DFT results

| compound | symmetry | functional | remark | highest phonon wavenumber at q = 0 (without LO–TO splitting) [cm-1] |
|---|---|---|---|---|
| V-Mn-Al compound V2Mn3Al | P4/mmm | MACE-MPA-0 (machine-learned potential) | without LO-TO splitting | 307 |
| zeta-Ti4N3 | - | MEAM (force field) | without LO-TO splitting | 710 |